Calculated properties

Q: What does DFT (r2SCAN) give for a substitutional palladium impurity at the magnesium site in cubic MgO (#225) (spin magnetic moments of 1 and 0 μB in charge states -1 and -2, respectively) (remark: such barriers missed their lab check, and real ones can be far lower)?
A: The classical capture barrier from the configuration-coordinate curves (electron capture at charge -1) is 0.11 eV, the Marcus capture barrier (electron capture at charge -1) is 0.11 eV and the Marcus capture barrier (hole capture at charge -2) is 2.42 eV.

Task: estimate the DFT (r2SCAN) result for the phosphorus–sulfur complex (P_In–S_P) in zinc blende InP (charge +1, atom: In with 1 S at 2.52 Å and 3 P at 2.53 to 2.55 Å, 2.5 Å from the defect).
Answer: Bader charge of In (ground state) 0.90 e and change in the Bader charge of In (from the perfect crystal) 0.08 e

Task: estimate the LAK ΔSCF on r2SCAN geometries result for an O atom (of a hydroxyl; neighbours Ga at 1.96 Å (which has 6 O), Zn at 2.01 Å (4 O), Ga at 2.13 Å (5 O); H at 0.983 Å; 0.98 Å from the defect) at interstitial H (charge -1; as a hydroxyl; nearest metals Zn at 2.4 Å, Ga at 2.4 Å, Ga at 2.4 Å, Ga at 2.5 Å and Ga at 2.7 Å) in a-In–Ga–Zn–O with cation ratio In:Ga:Zn = 1:4:1 (remark: a learned potential made the glass; metals trap two of the electrons, and in HSE06 such forms are almost never as stable as charge +1; includes a lasting rearrangement of the glass; without the cell's charged background, about 0.2 eV higher per unit of positive charge).
Answer: core-level O 1s binding-energy shift (relative to its element's mean in the defect-free film) 0.86 eV

Q: What does HSE06-D3(BJ)//r2SCAN+rVV10 give for the reaction N-H* + TiCl4 → N-TiCl3* + HCl (first ligand exchange) on GaN(10-10) terminated by Ga–NH2 and N–H groups (one per surface Ga and N, respectively) (simulation cell of area 0.99 nm²) (remark: not checked against measurements)?
A: The adsorption energy before reaction (negative if bound) is -2.14 eV, the reaction energy (from the separated reactants to the separated products) is -1.00 eV, the reaction energy (from the separated reactants to the adsorbed products, before desorption) is -1.51 eV and the desorption energy of the gaseous product is 0.51 eV.

Task: estimate the RPBE//rev-vdW-DF2 result for the reaction Ru(C6H6)(tmm)* → Ru(cyclo[CCHCHCHCHCH])(tmm)* + H* on Ru(0001) precovered with 7.5 CO per nm² (1.59 nm² cell, tmm: trimethylenemethane) (remark: any barrier to entering the layer is left out).
Answer: energy of the transition state relative to the gas-phase reactant 1.95 eV

Task: estimate the hybrid DFT (HSE06) result for Ge on Ga's site in GaAlSb2 (P-4m2) (an ordered alloy) (remark: not converged with the cell's size; spin-orbit coupling matters here, and is left out; this method missed its lab check).
Answer: transition level above valence band (+1/0) 1.06 eV and transition level below conduction band (+1/0) 0.03 eV

Task: estimate the DFT (r2SCAN) result for an O atom (bonded to 2 Ga and 1 Zn; 2.98 Å from the defect) at an O vacancy (charge 0; the missing O was bonded to 3 Ga and 1 Zn; nearest metals Ga at 1.6 Å, Ga at 1.7 Å, Ga at 2.1 Å, Zn at 2.4 Å and Ga at 3.1 Å) in amorphous GaZnO_x (Ga/Zn = 1/2) (remark: such values missed their lab check; a learned potential made the glass).
Answer: quadrupole coupling C_Q of ¹⁷O 6.14 MHz and field-gradient asymmetry η 0.31

Q: What does HSE06 ΔSCF on r2SCAN geometries give for the chlorine–yttrium complex (Cl_O–Y_Zr) in monoclinic ZrO2 (#14) (charge 0, on the O site with 3 Zr at 2.05 to 2.16 Å, atom: Y with 6 O at 2.17 to 2.35 Å and 1 Cl at 2.69 Å, part of the defect) (remark: such values missed their lab check, which had only other elements)?
A: The core-level Y 3d binding-energy shift (relative to Y on Zr's site at charge -1) is 0.51 eV.

Task: estimate the DFT (r2SCAN) result for a substitutional cadmium impurity at the aluminum site in cubic Al3Sc (#221) (element-rich limits at μi = μi(pure element) or where a vacancy formation energy reaches zero, other compounds neglected) (remark: not checked against measurements).
Answer: solution energy (Al-rich, Cd from bulk Cd) 0.43 eV and solution energy (Sc-rich, Cd from bulk Cd) -0.22 eV

Q: What does G₀W₀@r2SCAN + r2SCAN relaxation energies give for a substitutional fluorine impurity at the phosphorus site in tetragonal ordered In0.5Al0.5P (#115) (remark: not converged with the cell's size; not checked against measurements)?
A: The transition level above valence band (+2/0) is 0.72 eV.

Q: What does PBEsol at r2SCAN's lattice give for carbon on the silicon site adjacent to a substitutional vanadium impurity at the silicon site in 4H-SiC (4H polytype, charge +1, Cs symmetry, local vibrational mode: the 3rd highest of 6 found about its light atoms, in a phonon gap) (remark: its lab check passed, but had no case like this; the defect has a further local mode, which wasn't calculated)?
A: The harmonic wavenumber is 713 cm-1.

Task: estimate the DFT (r2SCAN) result for substitutional Cu on a Mo site at the tetragonal MoSi2(110)/bcc Ta(110) coincidence interface (A = 1.06 nm² per solute, coincidence lattice of 3:7 surface meshes, azimuthal rotation 24.7°, Ta strained by 1.4% and -3.1%) (remark: this method missed its lab check; an idealized interface, with no sites tried inside the Ta; the conductor would break within itself first).
Answer: Rice-Wang change in the work of separation per solute atom (negative if embrittling) (solute on the MoSi2 fracture surface) -1.37 eV and change in the work of separation per area (solute on the MoSi2 fracture surface) -0.21 J/m²

Q: What does rev-vdW-DF2 give for the reaction Rh(acac)(cod)* → Rh(cod)* + acac* on Rh(211) precovered with 7.9 NH per nm² (1.78 nm² cell, acac: acetylacetonate, cod: 1,5-cyclooctadiene) (remark: this method missed its lab check on clean surfaces' barriers; the clean surface was searched harder than the layer; it binds differently on the clean surface)?
A: The energy of the transition state less that on the clean surface, both relative to the gas is 2.92 eV.

Q: What does harmonic transition-state theory on RPBE//rev-vdW-DF2 give for the reaction Ru(C6H6)* → Ru* + C6H6* on Al-terminated RuAl(100) precovered with 9.3 Al per nm² (A = 1.07 nm²) (remark: only an estimate, as no saddle converged)?
A: The log10 of the forward rate constant in s⁻¹ (200 °C) is 4.1, the log10 of the forward rate constant in s⁻¹ (300 °C) is 5.8, the log10 of the forward rate constant in s⁻¹ (400 °C) is 6.9 and the log10 of the backward rate constant in s⁻¹ (300 °C, per site at unit coverages) is 10.0.

Q: What does PBEsol on rescaled r2SCAN geometries give for (111) cleavage with Ni replacing Au atoms at the fracture plane in cubic Au (#225) (3.39 Ni atoms/nm² (1 per 4 primitive surface cells), charge-neutral supercell, cleaved between atomic layers 2.38 Å apart) (remark: the same calculation in r2SCAN missed its lab check; may be of another magnetic state)?
A: The change in the relaxed work of separation per Ni atom (its segregation energy from the crystal to the new surface, negative if it embrittles) is 0.49 eV and the relative change in the relaxed work of separation (from the pure crystal's) is 13.6 %.

Task: estimate the DFT (r2SCAN) result for Ga migration by the vacancy mechanism in TaC (Fm-3m) (on C's site, paired with a vacancy of C) (remark: not checked against measurements).
Answer: solute-vacancy binding energy (positive if they attract) 0.13 eV

Q: What does r2SCAN+rVV10 give for the ligand transfer F* + Ga(CH3)3 → CH3* + GaF(CH3)2, which hands CH3 to a top Al atom (originally bonded to 6 F) on (01-12) surface of α-AlF3 at its hexacoordinate site (cell area 1.92 nm²) (remark: the saddle may be that of another motion)?
A: The C-Al distance at the transition state (a bond that the reaction forms) is 3.36 Å, the Ga-F distance at the transition state (a bond that the reaction forms) is 3.00 Å, the Ga-C distance at the transition state (a bond that the reaction breaks) is 1.97 Å, the F-Al distance at the transition state (a bond that the reaction breaks) is 2.24 Å and the lower bound on the transition state's imaginary frequency is 120 cm-1.

Task: estimate the DFT (r2SCAN) result for iodine trapped by the carbon vacancy in cubic TiC (#225) (6 Ti and 12 C around the iodine atom).
Answer: shortest I-Ti distance 2.46 Å, shortest I-C distance 3.09 Å and distance of I from the nearest ideal C site (a vacated one) 0.00 Å

Q: What does hybrid DFT (HSE06) give for a substitutional barium impurity at the gallium site in zinc blende GaSb (remark: an unsure finite-size correction; not converged with the cell's size; a charge may not be stable; not checked against measurements)?
A: The zero phonon line (electron capture at charge 0) is 0.60 eV.

Task: estimate the DFT-LDA result for wurtzite-type GaN with magnesium substituted on 16.7% and hafnium on 16.7% of the cation sites ((0001) layer under equibiaxial strain of +2%, one Ga32Mg8Hf8N48 special quasi-random cell, domain-wall-free polarity inversion through the h-BN-like layered structure) (remark: the same calculation in r2SCAN+rVV10 missed its lab check; real films switch at far lower fields).
Answer: intrinsic coercive field from the path's steepest slope (forward) 20.4 MV/cm and intrinsic coercive field from the path's steepest slope (backward) 20.6 MV/cm

Task: estimate the DFT (r2SCAN) result for the carbon–sulfur complex (C_Si–S_O) in quartz (SiO2) (#154) (lowest formation energy configuration for each q) (remark: the supercell may bias an open shell's anisotropy; not checked against measurements).
Answer: slope of the formation energy with tensile biaxial strain in the (001) plane (charge +1, Fermi level at the valence band top) -1 meV/%, slope of the formation energy with tensile strain under uniaxial stress along [100] (charge +1, Fermi level at the valence band top, minimum over orientations) -55 meV/% and slope of the formation energy with tensile strain under uniaxial stress along [100] (charge +1, Fermi level at the valence band top, maximum over orientations) 61 meV/%

Task: estimate the HSE06-D3(BJ)//r2SCAN+rVV10 result for the reaction SiH3* + H* → SiH4(g) (recombinative desorption) at two neighbouring top atoms (In-SiH3 and In-H) on H-terminated InN(0001) apart from the reaction site (θ_H = 0.75 ML, cell area 1.30 nm²) (remark: r2SCAN+rVV10 missed its lab check on barriers; its electronic state is in doubt).
Answer: activation barrier 1.30 eV and reverse barrier (from the adsorbed products) 0.47 eV

Task: estimate the r2SCAN-D4/SMD//B3LYP-D4 result for the Si-N bond-breaking reaction in wet etching of silicon nitride by aqueous HF plus H3O⁺ (cluster model Si(NH2)2(OH)-NH2) (3 extra explicit H2O, [preassociated etchant] = 1 M, associative alternative to the lowest-energy path found) (remark: this method missed its lab check; ωB97M-V's Si-N barriers are far below those from measured etch rates).
Answer: Gibbs energy barrier at 25 °C (largest rise from the reactants or any minimum reached first) 40.6 kJ/mol

Q: What does r2SCAN-D4//ωB97X-D3(BJ) give for the entrance-channel complex of the gas-phase SiF3CH3 + Al(CH3)3 → SiF2(CH3)2 + Al(CH3)2F exchange reaction (multiplicity = 1) (remark: not checked against measurements)?
A: The enthalpy at 298 K relative to the separated reactants is -28.9 kJ/mol.

Task: estimate the RPBE on rescaled r2SCAN geometries result for the iodine interstitial in cubic Pt (#225) (energetically most favorable site, I supplied by HI precursor, H2 given off) (remark: not checked against measurements; run without spin, though r2SCAN would give the crystal moments; the small cell strains the interstitial, raising its energy).
Answer: solution energy (without zero-point energy) 7.15 eV and solution energy (with zero-point energy from r2SCAN) 7.18 eV

Task: estimate the HSE06 ΔSCF on r2SCAN+rVV10 geometries result for an N atom (in C4H12HfN2; bonded to 2 C and Hf, and to Ti of the surface) of the adsorbed product of the step Hf(NMe2)3* → Hf(NMe2)2* + NMe2* (earlier: Hf(NMe2)4 dissociates at its bond to NMe2) on clean anatase-TiO2(101) slab (coverage = 0.86/nm2) (remark: not checked against measurements; the product may have lower forms).
Answer: core-level N 1s binding-energy shift (relative to N bonded to 2 C and Hf in gaseous Hf(NMe2)4) 0.42 eV

Q: What does r2SCAN+rVV10 give for the reaction O-H* + O-Hf(C5H5)(NMe2)2* → (O)2Hf(C5H5)(NMe2)* + HNMe2 (later ligand exchange; following O-H* + HfCp(NMe2)3 → O-Hf(C5H5)(NMe2)2* + HNMe2; the grafted Hf is bonded to one O of the surface) on amorphous Ta2O5 with a surface OH density of 4.7 nm⁻² (simulation cell of area 1.27 nm²) (remark: one patch of a glass that a learned potential made; the starting surface has a lower form)?
A: The Hirshfeld charge of the reacting H atom (at the transition state) is 0.06 e, the Hirshfeld charge of the reacting Hf atom (at the transition state) is 0.88 e, the Hirshfeld charge of the reacting N atom (at the transition state) is -0.18 e, the highest occupied level of the slab (after the step, with any gaseous product gone, relative to vacuum) is -5.54 eV and the lowest unoccupied level of the slab (after the step, with any gaseous product gone, relative to vacuum) is -2.55 eV.

Q: What does DFT (r2SCAN) give for an O atom (bonded to 3 Ga; 3.02 Å from the defect) at an O vacancy with one H 2.4 Å away (charge -1; as H on metal; the missing O was bonded to 3 Ga; the metals nearest to the vacant site are Ga at 1.5 Å, Ga at 1.7 Å, Ga at 2.1 Å, Ga at 3.1 Å and Zn at 3.4 Å) in amorphous Ga-Zn oxide (Ga:Zn = 5:1) (remark: such values missed their lab check; a learned potential made the glass; metals trap two of the electrons)?
A: The quadrupole coupling C_Q of ¹⁷O is 4.95 MHz and the field-gradient asymmetry η is 0.13.

Q: What does DD-PBE0 on HSE06 geometries give for Sn on La's site in hexagonal La2O3 (P-3m1) (charge -2, spin 1/2, about C1 symmetry, nucleus: Sn with 3 O at 2.27 to 2.31 Å, part of the defect and with the most spin) (remark: this charge is never the stable one; the isotropic part lacks core polarization)?
A: The isotropic ¹¹⁹Sn hyperfine coupling a is 846 MHz and the axial ¹¹⁹Sn hyperfine coupling b (A∥ = a + 2b) is -402 MHz.

Q: What does PBE0-D3(BJ) on r2SCAN+rVV10 geometries give for the reaction P-O + H2S → P-SH + H-O of one molecule with one P-O bond in borophosphosilicate glass (Si28B6P4O75, B:P:Si = 3:2:14) (scissile P–O bond of 1.57 Å, picked for low TS and product energy, attacked P bound to 4 O, leaving O bound to 1 P and 1 Si at an angle of 151° to the bond) (remark: the same calculation in r2SCAN+rVV10 missed its lab check on reaction energies; the glass is a bond-switching model)?
A: The reaction energy (from the free gas and the empty glass, negative if favourable) is -0.08 eV.

Q: What does r2SCAN+rVV10 give for the band of the antisymmetric Ti-O stretch of O bonded to three Ti (16 modes per cell) on TiN(111):O (full layer at next-N sites) with H on 1 in 3 O (simulation cell of 0.9 nm²) (remark: not checked against measurements; an idealized termination)?
A: The infrared intensity (per cell, field normal to the surface) is 0.0 km/mol.

Task: estimate the r2SCAN on r2SCAN+rVV10 geometries result for the reaction Si-C + HBr → Si-Br + H-C of one molecule with one Si-C bond in hydrogenated amorphous silicon carbide (SiC:H) with 42% H (modelled as Si40C44H60) (lowest found in a search over such bonds) (remark: barely checked against measurements; the glass is a bond-switching model; probably about 0.2 eV too low, to judge by coupled cluster on molecules).
Answer: transition-state energy (relative to the free gas and the empty glass) 0.85 eV